Q: What does MGGAC give for Al₂Pd₄YCa (P6̄m2)?
A: The density of states within about 0.2 eV of the Fermi energy is 0.498 states/eV per atom.

Q: What does RPA@r2SCAN give for ZnZr (Pm3̄m)?
A: The formation energy from the elements is -0.3 eV per atom.

Q: What does rev-vdW-DF2 give for ZrHf₂S₂Se₂Te₂ (C2/m)?
A: The density of states within about 0.4 eV of the Fermi energy is 0.200 states/eV per atom and the mixing energy relative to Hf₃S₂Se₂Te₂ and Zr₃S₂Se₂Te₂ in the C2/m structure is -11.15 meV per atom.

Q: What does PET-OMAD-S (machine-learned potential) give for Pd₇Ti (I4/mmm) ((100)-plane biaxial strain: -1.2%)?
A: The min. optical phonon freq. at Γ (imag. as negative) is 105.6 cm^-1.

Q: What does HSE06+BSE give for TiBaLi₂O₄ (I4̄2m) (uniaxial strain ε = +1.5% along [001])?
A: The exciton binding energy (lowest direct state) is 1.584 eV, the lowest dipole-allowed exciton energy is 4.903 eV and the real part of the complex refractive index at 589 nm with excitonic effects is 2.019.

Q: What does r²SCAN give for AlSc₂YN₄ (R3m)?
A: The cell length a is 3.189 Å, the lattice parameter c is 31.05 Å, the crystal density is 4.770 g/cm^3 and the nearest-neighbor distance averaged over all atoms is 2.226 Å.

Task: estimate the DFT-LDA result for PbHgS₂ (P4̄m2) (P = 1 GPa).
Answer: mean atomic volume 28 A^3/atom

Task: estimate the r²SCAN result for AlSc₃C (Cmmm) (remark: doubtful).
Answer: electron-phonon interaction constant lambda 0.242 and electron mean free path λ (300 K) 4.507 nm

Q: What does GGA-PBEsol give for Ga₂InAl₂As₅ (Cm)?
A: The mean atomic volume is 24 A^3/atom.

Task: estimate the WC result for TiAuAgCs₂S₄ (C222) (P = 1.5 GPa).
Answer: computed band gap Eg 1.3 eV

Task: estimate the PET-OMAD-S (machine-learned potential) result for AlCa₃N₃ (P4/mmm) (+2% strain along the [001] axis, no transverse cell relaxation).
Answer: energy relative to the unstrained structure 3.597 meV per atom and uniaxial normal stress (compression negative) 3.532 GPa

Q: What does PET-OMAD-S (machine-learned potential) give for SrBa₂As₂ (P3̄m1) ((0001)-plane biaxial strain: -0.75%)?
A: The mean atomic volume is 35 A^3/atom.

Q: What does GGA-PBEsol give for Ag₂Au₃Ba (P6/mmm)?
A: The density of states within about 0.2 eV of the Fermi energy is 0.449 states/eV per atom, the arithmetic mean of the Voigt and Reuss shear moduli is 28.22 GPa, the VRH Young's modulus is 76.86 GPa, the elastic constant C11 is 123.3 GPa, the elastic constant C12 is 68.21 GPa and the elastic constant C13 is 75.53 GPa.

Task: estimate the PBEsol+DMFT result for Mn₃Mo₂Si (R3̄m) (constrained to the Nb₂Mn₃Si lattice).
Answer: computed band gap Eg 0.0 eV

Q: What does GGA-PBEsol give for AuCd-type PtMo (uniaxial strain ε = -1% along [001])?
A: The mean atomic volume is 15 A^3/atom.

Task: estimate the GGA-PBEsol result for Rb2H2Se (C2/c).
Answer: effective mass of electrons 0.64 m0